Within DFT-r2SCAN, KLa2NbO6 in C2/m (at 600 K) is found to have a frequency at which the normalised accumulated lattice thermal conductivity for 100 nm crystallites reaches 50% of 60 cm-1 and a frequency at which the normalised accumulated lattice thermal conductivity for 100 nm crystallites reaches 90% of 316 cm-1. Within DFT-r2SCAN, ordered Ba$_{0.25}$Sr$_{0.75}$O in Pm$\bar{3}$m, #221 is found to have an electron polaron coupling constant α of 2.95, a polaron binding energy for electrons of 159 meV, an e⁻ polaron eff. mass of 1.0 m0, a hole Fröhlich coupling constant of 5.10, a polaronic binding energy of a hole of 285 meV and an effective LO phonon energy ħω_LO of 52 meV.